- fluorite-type PtIn2: SCAN calculated band gap 0.00 eV
- Ga2AlP3 (#44): SevenNet-l3i5 (machine-learned potential) shear modulus (VRH average) 40.15 GPa, Hill-averaged Young's modulus 102.9 GPa